compound & system & method & remark & impurity segregation energy with respect to the substitutional position in bulk W (negative = attractive) [eV] \\
\hline
Cu impurity at the Sigma 3 (112) symmetric tilt boundary about [1-10] in bcc W & solute on the W site 1.4 Å away from the interface plane, boundary area of 0.74 nm² per solute atom & r2SCAN & this method missed its lab check & -0.45 \\